1. Si(100)(2×1)-F, one F atop each dimer atom, etch step (*Si)2(*SiF)Si• + CF4(g) → (*Si)2(*SiF)SiF + CF3(g) (the dangling bond taking F from CF4), 1.18 nm² cell: RPBE//r2SCAN+rVV10 (remark: not checked against measurements) adsorption energy of the unreacted molecule (negative = exothermic) 0.20 eV, ΔE (separated reactants → separated products) -0.18 eV, reaction energy before product desorption, relative to the separated reactants 0.05 eV, ΔE_des of the gaseous product -0.23 eV
2. α-cristobalite SiO2(101) with 4.9 single silanols per nm², reaction O-SiMe3* + ZnEt2 → O-ZnEt* + SiMe3Et (inhibitor's displacement; following O-H* + SiMe3(NMe2) → O-SiMe3* + HNMe2; the grafted Si is bonded to one O of the surface), 1.63 nm² cell: RPBE//r2SCAN+rVV10 (remark: not checked against measurements) precursor-state adsorption energy before reaction (negative = bound) 0.46 eV, energy of the separated products relative to the separated reactants 0.32 eV, reaction energy ΔE, separated reactants → adsorbed products (before desorption) 0.60 eV, energy of desorption of the gaseous product -0.28 eV
3. hydrogen-passivated Si0.5Ge0.5(100)-2×1 surface with a single H bonded to every dimer atom, etch step (*GeH)(*Si)2SiH + HF(g) → (*Si)2SiHF + *GeH2 (HF breaking the Si-Ge dimer bond), at the Si that starts bonded to H at 1.49, Si at 2.35, Si at 2.36 and Ge at 2.46 Å, whose 2.46 Å bond breaks, 1.22 nm² cell: HSE06-D3(BJ)//r2SCAN+rVV10 with a ωB97M-V cluster correction (remark: not checked against measurements; one random arrangement of the alloy) adsorption energy of the pre-reaction complex (negative if exothermic) -0.14 eV, reaction energy ΔEr (product relative to isolated reactants) -1.20 eV
4. hydroxylated m-HfO2(-111) with 2.3 terminal and 2.3 bridging OH groups per nm², reaction O-Hf(C5H5)(NMe2)2* + O3 → O-Hf(NMe2)2(C5H5O3)* (oxidant's insertion; following O-H* + HfCp(NMe2)3 → O-Hf(C5H5)(NMe2)2* + HNMe2; the grafted Hf is bonded to two O of the surface), 1.31 nm² cell: HSE06-D3(BJ)//r2SCAN+rVV10 (remark: not checked against measurements) precursor-state adsorption energy before reaction (negative = bound) -0.10 eV, ΔE_rxn from the separated reactants to the product -1.19 eV
5. unpassivated surface of amorphous InGaZnO4, etch step *ZnBr + HBr(g) → *ZnBr-Br + H (on 1 O) (HBr splitting its H-Br bond; once the site has reacted with 1 HBr), at a site with one Zn that starts bonded to O at 1.95, O at 2.03, O at 2.04 and Br at 2.41 Å, 1.16 nm² cell: RPBE//r2SCAN+rVV10 (remark: not checked against measurements; one patch of a glass that a learned potential made) adsorption energy of the pre-reaction complex (negative if exothermic) 0.17 eV, reaction energy ΔEr (product relative to isolated reactants) -0.38 eV
6. clean Ge(001)-2×1, reaction SiCl2(g) → SiCl2* (addition to dangling bonds; the Si atom bridges the two sites) at the two atoms of one dimer (bare Ge and bare Ge), 2.56 nm² cell: rev-vdW-DF2//r2SCAN+rVV10 (remark: not checked against measurements; one of the step's bonds has already formed) precursor-state adsorption energy before reaction (negative = bound) -1.14 eV
7. β-Si3N4(10-10) surface with 4.5 NH2 groups and 4.5 NH groups per nm², etch step (*N)3Si(NH2) + H2O(g) → (*N)2Si(NH2)(OH) + *NH (H2O breaking the Si-N back bond), 1.32 nm² cell: HSE06-D3(BJ)//r2SCAN+rVV10 with a ωB97M-V cluster correction (remark: not checked against measurements) adsorption energy of the pre-reaction complex (negative if exothermic) -0.59 eV